{"formula": "AlPO4", "sg": "No. 20", "xc": "G0W0 with the Bethe-Salpeter equation (from r2SCAN)", "calculated optical band gap (G0W0-BSE) [eV]": 8.37, "lowest zero-momentum exciton energy EX (G0W0/BSE) [eV]": 8.37, "calculated exciton binding energy included in the optical gap [eV]": 1.21, "measured": "AlPO4 (phase not stated): optical gap = 8.1 eV"}
{"formula": "ordered Cs2Te0.5S2.5", "sg": "No. 1", "xc": "G0W0 with the Bethe-Salpeter equation (from r2SCAN)", "calculated optical band gap (G0W0-BSE) [eV]": 2.34, "lowest zero-momentum exciton energy EX (G0W0/BSE) [eV]": 2.34, "calculated exciton binding energy included in the optical gap [eV]": 0.68}
{"formula": "sodium barium silver oxide NaBa2AgO4", "sg": "No. 139", "xc": "G0W0 with the Bethe-Salpeter equation (from r2SCAN)", "remark": "estimated for the indirect exciton, with the direct one at 1.95 eV", "calculated optical band gap (G0W0-BSE) [eV]": 1.83}
{"formula": "Si7AsH7", "sg": "No. 1", "xc": "G0W0 with the Wannier-Mott model (from r2SCAN)", "remark": "with the binding by the Wannier-Mott model", "calculated optical band gap (G0W0-BSE) [eV]": 3.13}
{"formula": "CaPbClF3", "sg": "No. 129", "xc": "G0W0 with the Bethe-Salpeter equation (from r2SCAN)", "remark": "estimated for the indirect exciton, with the direct one at 5.81 eV", "calculated optical band gap (G0W0-BSE) [eV]": 5.57}
{"formula": "inverse perovskite LiSrH3", "sg": "No. 221", "xc": "G0W0 with the Bethe-Salpeter equation (from r2SCAN)", "remark": "estimated for the indirect exciton, with the direct one at 4.93 eV", "calculated optical band gap (G0W0-BSE) [eV]": 3.73}
{"formula": "Si3Cl4F4", "sg": "P1", "xc": "G0W0 with the Bethe-Salpeter equation (from r2SCAN)", "calculated optical band gap (G0W0-BSE) [eV]": 3.01, "lowest zero-momentum exciton energy EX (G0W0/BSE) [eV]": 3.05, "calculated exciton binding energy included in the optical gap [eV]": 1.24}
{"formula": "RaAsS3", "sg": "P21/c", "xc": "G0W0 with the Bethe-Salpeter equation (from r2SCAN)", "calculated optical band gap (G0W0-BSE) [eV]": 3.34, "lowest zero-momentum exciton energy EX (G0W0/BSE) [eV]": 3.35, "calculated exciton binding energy included in the optical gap [eV]": 0.57}
{"formula": "yttrium gallium sulfide YGaS2", "sg": "No. 160", "xc": "G0W0 with the Wannier-Mott model (from r2SCAN)", "remark": "estimated for the indirect exciton, with the direct one at 3.08 eV, and with the binding by the Wannier-Mott model", "calculated optical band gap (G0W0-BSE) [eV]": 2.08}
{"formula": "ScTaO3F2", "sg": "No. 32", "xc": "G0W0 with the Bethe-Salpeter equation (from r2SCAN)", "remark": "estimated for the indirect exciton, with the direct one at 4.63 eV", "calculated optical band gap (G0W0-BSE) [eV]": 3.86}
{"formula": "RuCd2H6", "sg": "R-3", "xc": "G0W0 with the Bethe-Salpeter equation (from r2SCAN)", "remark": "estimated for the indirect exciton, with the direct one at 3.65 eV", "calculated optical band gap (G0W0-BSE) [eV]": 3.46}
{"formula": "ScOCl", "sg": "No. 59", "xc": "G0W0 with the Bethe-Salpeter equation (from r2SCAN)", "calculated optical band gap (G0W0-BSE) [eV]": 6.41, "lowest zero-momentum exciton energy EX (G0W0/BSE) [eV]": 6.41, "calculated exciton binding energy included in the optical gap [eV]": 0.92}
{"formula": "Li2ZrTeO6", "sg": "No. 146", "xc": "G0W0 with the Bethe-Salpeter equation (from r2SCAN)", "remark": "estimated for the indirect exciton, with the direct one at 5.06 eV", "calculated optical band gap (G0W0-BSE) [eV]": 4.69, "measured": "band gap = 4.06 eV"}
{"formula": "ThTeO5", "sg": "C2/c", "xc": "G0W0 with the Bethe-Salpeter equation (from r2SCAN)", "remark": "estimated for the indirect exciton, with the direct one at 4.26 eV", "calculated optical band gap (G0W0-BSE) [eV]": 4.01}
{"formula": "potassium barium silver oxide KBa2AgO4", "sg": "No. 123", "xc": "G0W0 with the Bethe-Salpeter equation (from r2SCAN)", "remark": "estimated for the indirect exciton, with the direct one at 2.37 eV", "calculated optical band gap (G0W0-BSE) [eV]": 2.26}
{"formula": "GaBF4", "sg": "No. 60", "xc": "G0W0 with the Bethe-Salpeter equation (from r2SCAN)", "remark": "estimated for the indirect exciton, with the direct one at 7.37 eV", "calculated optical band gap (G0W0-BSE) [eV]": 7.23}
{"formula": "sodium magnesium tin sulfide Na2MgSnS4", "sg": "No. 10", "xc": "G0W0 with the Wannier-Mott model (from r2SCAN)", "remark": "estimated for the indirect exciton, with the direct one at 2.30 eV, and with the binding by the Wannier-Mott model", "calculated optical band gap (G0W0-BSE) [eV]": 2.14}
{"formula": "potassium yttrium oxide KYO2", "sg": "No. 194", "xc": "G0W0 with the Bethe-Salpeter equation (from r2SCAN)", "calculated optical band gap (G0W0-BSE) [eV]": 5.81, "lowest zero-momentum exciton energy EX (G0W0/BSE) [eV]": 5.81, "calculated exciton binding energy included in the optical gap [eV]": 0.65}
{"formula": "pyrochlore Sc2Ge2O7", "xc": "G0W0 with the Bethe-Salpeter equation (from r2SCAN)", "remark": "estimated for the indirect exciton, with the direct one at 5.67 eV", "calculated optical band gap (G0W0-BSE) [eV]": 5.57}